[HSE06] terbium trihydride (P-3c1, #165), electrons: Seebeck coefficient (1e+18 cm⁻³ doping, 600 K) = -102 μV K⁻¹, Seebeck coefficient (1e+19 cm⁻³ doping, 600 K) = -260 μV K⁻¹, Seebeck coefficient (1e+20 cm⁻³ doping, 600 K) = -107 μV K⁻¹
[r2SCAN + SOC] SrYCuSe3 (Cmcm, #63), electrons: Seebeck coefficient (1e+18 cm⁻³ doping, 600 K) = -540 μV K⁻¹, Seebeck coefficient (1e+19 cm⁻³ doping, 600 K) = -343 μV K⁻¹, Seebeck coefficient (1e+20 cm⁻³ doping, 600 K) = -160 μV K⁻¹, Seebeck coefficient (1e+21 cm⁻³ doping, 600 K) = -48 μV K⁻¹
[HSE06 + SOC] Zr4O5N2 (I4cm, #108), holes: Seebeck coefficient (1e+18 cm⁻³ doping, 600 K) = 731 μV K⁻¹, Seebeck coefficient (1e+19 cm⁻³ doping, 600 K) = 533 μV K⁻¹, Seebeck coefficient (1e+20 cm⁻³ doping, 600 K) = 335 μV K⁻¹, Seebeck coefficient (1e+21 cm⁻³ doping, 600 K) = 138 μV K⁻¹
[r2SCAN + SOC] ammonium trifluoroberyllate (P21/c, #14), electrons: Seebeck coefficient (1e+18 cm⁻³ doping, 600 K) = -521 μV K⁻¹, Seebeck coefficient (1e+19 cm⁻³ doping, 600 K) = -324 μV K⁻¹, Seebeck coefficient (1e+20 cm⁻³ doping, 600 K) = -145 μV K⁻¹
[r2SCAN + SOC] bismuth oxide (Pbcn, #60), electrons: Seebeck coefficient (1e+18 cm⁻³ doping, 600 K) = -531 μV K⁻¹, Seebeck coefficient (1e+19 cm⁻³ doping, 600 K) = -334 μV K⁻¹, Seebeck coefficient (1e+20 cm⁻³ doping, 600 K) = -152 μV K⁻¹, Seebeck coefficient (1e+21 cm⁻³ doping, 600 K) = -42 μV K⁻¹
[HSE06 + SOC] NiAs-type magnesium selenide, electrons: Seebeck coefficient (1e+18 cm⁻³ doping, 600 K) = -534 μV K⁻¹, Seebeck coefficient (1e+19 cm⁻³ doping, 600 K) = -338 μV K⁻¹, Seebeck coefficient (1e+20 cm⁻³ doping, 600 K) = -165 μV K⁻¹, Seebeck coefficient (1e+21 cm⁻³ doping, 600 K) = -80 μV K⁻¹
[r2SCAN + SOC] ordered GaSb0.5P0.5 (P-4m2, #115), electrons (remark: The undoped crystal's own electrons and holes change the coefficient by 10 μV/K or more up to 10¹⁸ per cm³ at 600 K and up to 10¹⁹ at 900 K, and the second set's often at heavier doping and lower temperature too. Those values hang on the gap, and on giving electrons and holes the same relaxation time. r2SCAN usually makes a gap too narrow. HSE06 gives these bands a gap of 0.68 eV): Seebeck coefficient (1e+18 cm⁻³ doping, 600 K) = -392 μV K⁻¹, Seebeck coefficient (1e+19 cm⁻³ doping, 600 K) = -246 μV K⁻¹, Seebeck coefficient (1e+20 cm⁻³ doping, 600 K) = -112 μV K⁻¹
[HSE06 + SOC] Al2SnO4 (Ama2), electrons: Seebeck coefficient (1e+18 cm⁻³ doping, 600 K) = -658 μV K⁻¹, Seebeck coefficient (1e+19 cm⁻³ doping, 600 K) = -460 μV K⁻¹, Seebeck coefficient (1e+20 cm⁻³ doping, 600 K) = -271 μV K⁻¹, Seebeck coefficient (1e+21 cm⁻³ doping, 600 K) = -102 μV K⁻¹
[r2SCAN + SOC] MgHgTe2 (Pmn21), electrons: Seebeck coefficient (1e+18 cm⁻³ doping, 600 K) = -310 μV K⁻¹, Seebeck coefficient (1e+19 cm⁻³ doping, 600 K) = -138 μV K⁻¹, Seebeck coefficient (1e+20 cm⁻³ doping, 600 K) = -51 μV K⁻¹
[HSE06 + SOC] SiAsS (P-1, #2), holes: Seebeck coefficient (1e+18 cm⁻³ doping, 600 K) = 623 μV K⁻¹, Seebeck coefficient (1e+19 cm⁻³ doping, 600 K) = 425 μV K⁻¹, Seebeck coefficient (1e+20 cm⁻³ doping, 600 K) = 231 μV K⁻¹, Seebeck coefficient (1e+21 cm⁻³ doping, 600 K) = 74 μV K⁻¹
[HSE06] HoAuSn (F-43m, #216), electrons: Seebeck coefficient (1e+18 cm⁻³ doping, 600 K) = -18 μV K⁻¹, Seebeck coefficient (1e+19 cm⁻³ doping, 600 K) = -127 μV K⁻¹, Seebeck coefficient (1e+20 cm⁻³ doping, 600 K) = -198 μV K⁻¹, Seebeck coefficient (1e+21 cm⁻³ doping, 600 K) = -60 μV K⁻¹
[r2SCAN + SOC] CdIn2GeN4 (I-42m, #121), electrons (remark: The undoped crystal's own electrons and holes change the coefficient by 10 μV/K or more up to 10¹⁸ per cm³ at 600 K and up to 10¹⁸ at 900 K, and the second set's often at heavier doping and lower temperature too. Those values hang on the gap, and on giving electrons and holes the same relaxation time. r2SCAN usually makes a gap too narrow. HSE06 gives these bands a gap of 1.16 eV): Seebeck coefficient (1e+18 cm⁻³ doping, 600 K) = -248 μV K⁻¹, Seebeck coefficient (1e+19 cm⁻³ doping, 600 K) = -107 μV K⁻¹
[HSE06 + SOC] Pb8Zn(BO3)6 (R-3, #148), holes: Seebeck coefficient (1e+18 cm⁻³ doping, 600 K) = 722 μV K⁻¹, Seebeck coefficient (1e+19 cm⁻³ doping, 600 K) = 524 μV K⁻¹, Seebeck coefficient (1e+20 cm⁻³ doping, 600 K) = 327 μV K⁻¹, Seebeck coefficient (1e+21 cm⁻³ doping, 600 K) = 142 μV K⁻¹
[HSE06 + SOC] cesium hexafluorotitanate (Fm-3m, #225), holes (remark: The holes are so heavy that they may hop rather than move in bands, which the calculation assumes): Seebeck coefficient (1e+18 cm⁻³ doping, 600 K) = 940 μV K⁻¹, Seebeck coefficient (1e+19 cm⁻³ doping, 600 K) = 742 μV K⁻¹, Seebeck coefficient (1e+20 cm⁻³ doping, 600 K) = 543 μV K⁻¹, Seebeck coefficient (1e+21 cm⁻³ doping, 600 K) = 346 μV K⁻¹
[r2SCAN + SOC] aluminate sodalite Cd4Al6O12Te, holes (remark: The holes are so heavy that they may hop rather than move in bands, which the calculation assumes): Seebeck coefficient (1e+18 cm⁻³ doping, 600 K) = 806 μV K⁻¹, Seebeck coefficient (1e+19 cm⁻³ doping, 600 K) = 607 μV K⁻¹, Seebeck coefficient (1e+20 cm⁻³ doping, 600 K) = 408 μV K⁻¹, Seebeck coefficient (1e+21 cm⁻³ doping, 600 K) = 204 μV K⁻¹
[HSE06 + SOC] Ca3Ge2P4 (P21/c, #14), holes: Seebeck coefficient (1e+18 cm⁻³ doping, 600 K) = 524 μV K⁻¹, Seebeck coefficient (1e+19 cm⁻³ doping, 600 K) = 328 μV K⁻¹, Seebeck coefficient (1e+20 cm⁻³ doping, 600 K) = 147 μV K⁻¹, Seebeck coefficient (1e+21 cm⁻³ doping, 600 K) = 66 μV K⁻¹
[HSE06 + SOC] Ag3PTe4 (Pmn21, #31), electrons: Seebeck coefficient (1e+18 cm⁻³ doping, 600 K) = -504 μV K⁻¹, Seebeck coefficient (1e+19 cm⁻³ doping, 600 K) = -339 μV K⁻¹, Seebeck coefficient (1e+20 cm⁻³ doping, 600 K) = -192 μV K⁻¹, Seebeck coefficient (1e+21 cm⁻³ doping, 600 K) = -71 μV K⁻¹
[r2SCAN + SOC] SrBiBS4 (C2/m, #12), holes: Seebeck coefficient (1e+18 cm⁻³ doping, 600 K) = 595 μV K⁻¹, Seebeck coefficient (1e+19 cm⁻³ doping, 600 K) = 398 μV K⁻¹, Seebeck coefficient (1e+20 cm⁻³ doping, 600 K) = 210 μV K⁻¹, Seebeck coefficient (1e+21 cm⁻³ doping, 600 K) = 69 μV K⁻¹
[HSE06 + SOC] CuAlGeSe4 (I-4, #82), electrons: Seebeck coefficient (1e+18 cm⁻³ doping, 600 K) = -586 μV K⁻¹, Seebeck coefficient (1e+19 cm⁻³ doping, 600 K) = -390 μV K⁻¹, Seebeck coefficient (1e+20 cm⁻³ doping, 600 K) = -205 μV K⁻¹, Seebeck coefficient (1e+21 cm⁻³ doping, 600 K) = -76 μV K⁻¹
[HSE06 + SOC] NaLi2AsO4 (Pmn21, #31), holes (remark: The holes are so heavy that they may hop rather than move in bands, which the calculation assumes): Seebeck coefficient (1e+18 cm⁻³ doping, 600 K) = 847 μV K⁻¹, Seebeck coefficient (1e+19 cm⁻³ doping, 600 K) = 649 μV K⁻¹, Seebeck coefficient (1e+20 cm⁻³ doping, 600 K) = 451 μV K⁻¹, Seebeck coefficient (1e+21 cm⁻³ doping, 600 K) = 259 μV K⁻¹
[HSE06 + SOC] K2CuP (Cmcm, #63), holes: Seebeck coefficient (1e+18 cm⁻³ doping, 600 K) = 728 μV K⁻¹, Seebeck coefficient (1e+19 cm⁻³ doping, 600 K) = 530 μV K⁻¹, Seebeck coefficient (1e+20 cm⁻³ doping, 600 K) = 336 μV K⁻¹, Seebeck coefficient (1e+21 cm⁻³ doping, 600 K) = 163 μV K⁻¹
[HSE06 + SOC] Ag3Sc(PO4)2 (C2/m, #12), holes (remark: The holes are so heavy that they may hop rather than move in bands, which the calculation assumes): Seebeck coefficient (1e+18 cm⁻³ doping, 600 K) = 807 μV K⁻¹, Seebeck coefficient (1e+19 cm⁻³ doping, 600 K) = 608 μV K⁻¹, Seebeck coefficient (1e+20 cm⁻³ doping, 600 K) = 409 μV K⁻¹, Seebeck coefficient (1e+21 cm⁻³ doping, 600 K) = 207 μV K⁻¹
[HSE06 + SOC] MgInAlF6 (P312, #149), electrons: Seebeck coefficient (1e+18 cm⁻³ doping, 600 K) = -674 μV K⁻¹, Seebeck coefficient (1e+19 cm⁻³ doping, 600 K) = -476 μV K⁻¹, Seebeck coefficient (1e+20 cm⁻³ doping, 600 K) = -282 μV K⁻¹, Seebeck coefficient (1e+21 cm⁻³ doping, 600 K) = -111 μV K⁻¹
[HSE06 + SOC] C5H12CuIN2S (P-1, #2), electrons: Seebeck coefficient (1e+18 cm⁻³ doping, 600 K) = -687 μV K⁻¹, Seebeck coefficient (1e+19 cm⁻³ doping, 600 K) = -489 μV K⁻¹, Seebeck coefficient (1e+20 cm⁻³ doping, 600 K) = -297 μV K⁻¹, Seebeck coefficient (1e+21 cm⁻³ doping, 600 K) = -125 μV K⁻¹
[HSE06 + SOC] Sb2OTe2 (C2/m), electrons: Seebeck coefficient (1e+18 cm⁻³ doping, 600 K) = -194 μV K⁻¹, Seebeck coefficient (1e+19 cm⁻³ doping, 600 K) = -316 μV K⁻¹, Seebeck coefficient (1e+20 cm⁻³ doping, 600 K) = -181 μV K⁻¹, Seebeck coefficient (1e+21 cm⁻³ doping, 600 K) = -21 μV K⁻¹
[HSE06 + SOC] CdGa4P4S (R3m, #160), holes: Seebeck coefficient (1e+18 cm⁻³ doping, 600 K) = 580 μV K⁻¹, Seebeck coefficient (1e+19 cm⁻³ doping, 600 K) = 383 μV K⁻¹, Seebeck coefficient (1e+20 cm⁻³ doping, 600 K) = 198 μV K⁻¹, Seebeck coefficient (1e+21 cm⁻³ doping, 600 K) = 76 μV K⁻¹
[HSE06 + SOC] Y4Al2O9 (P21/c), holes (remark: The holes are so heavy that they may hop rather than move in bands, which the calculation assumes): Seebeck coefficient (1e+18 cm⁻³ doping, 600 K) = 828 μV K⁻¹, Seebeck coefficient (1e+19 cm⁻³ doping, 600 K) = 630 μV K⁻¹, Seebeck coefficient (1e+20 cm⁻³ doping, 600 K) = 431 μV K⁻¹, Seebeck coefficient (1e+21 cm⁻³ doping, 600 K) = 233 μV K⁻¹
[HSE06 + SOC] CuInTe2 (I-42d), holes: Seebeck coefficient (1e+18 cm⁻³ doping, 600 K) = 530 μV K⁻¹, Seebeck coefficient (1e+19 cm⁻³ doping, 600 K) = 334 μV K⁻¹, Seebeck coefficient (1e+20 cm⁻³ doping, 600 K) = 156 μV K⁻¹, Seebeck coefficient (1e+21 cm⁻³ doping, 600 K) = 55 μV K⁻¹
[r2SCAN + SOC] ditellurium pentoxide (P21, #4), holes: Seebeck coefficient (1e+18 cm⁻³ doping, 600 K) = 756 μV K⁻¹, Seebeck coefficient (1e+19 cm⁻³ doping, 600 K) = 558 μV K⁻¹, Seebeck coefficient (1e+20 cm⁻³ doping, 600 K) = 360 μV K⁻¹, Seebeck coefficient (1e+21 cm⁻³ doping, 600 K) = 164 μV K⁻¹
[r2SCAN + SOC] lanthanum oxytelluride (I4/mmm, #139), holes: Seebeck coefficient (1e+18 cm⁻³ doping, 600 K) = 668 μV K⁻¹, Seebeck coefficient (1e+19 cm⁻³ doping, 600 K) = 472 μV K⁻¹, Seebeck coefficient (1e+20 cm⁻³ doping, 600 K) = 291 μV K⁻¹, Seebeck coefficient (1e+21 cm⁻³ doping, 600 K) = 141 μV K⁻¹
[r2SCAN + SOC] rock-salt CsBr (Fm-3m), holes: Seebeck coefficient (1e+18 cm⁻³ doping, 600 K) = 830 μV K⁻¹, Seebeck coefficient (1e+19 cm⁻³ doping, 600 K) = 632 μV K⁻¹, Seebeck coefficient (1e+20 cm⁻³ doping, 600 K) = 433 μV K⁻¹, Seebeck coefficient (1e+21 cm⁻³ doping, 600 K) = 237 μV K⁻¹
[HSE06] Rb2NaHoF6 (I4/m, #87), holes (remark: The holes are so heavy that they may hop rather than move in bands, which the calculation assumes): Seebeck coefficient (1e+18 cm⁻³ doping, 600 K) = 890 μV K⁻¹, Seebeck coefficient (1e+19 cm⁻³ doping, 600 K) = 692 μV K⁻¹, Seebeck coefficient (1e+20 cm⁻³ doping, 600 K) = 493 μV K⁻¹, Seebeck coefficient (1e+21 cm⁻³ doping, 600 K) = 295 μV K⁻¹